Compound, Symmetry, System, Functional, Theoretical minimum direct band gap [eV], lab value
(101̄0)-oriented hexagonal InGaAlAs₃ surface, P6₃mc, 10.6-Å-thick slab, DFT (r2SCAN), 1.169, -
antifluorite Li2S, Fm-3m, -, DFT-PBEsol, 4.025, -
sodium chloride (NaCl), -, "(110) facet, 16.1-Å-thick slab", MS2, 4.898, "bulk NaCl (rocksalt, Fm-3m): band gap 8.4 eV (80 K, direct, Γ15(3/2)-Γ1 interband threshold, optical absorption)"
1T-SnSSe, -, "isolated sheet, 2-layer slab", PBEsol+D3, 1.136, -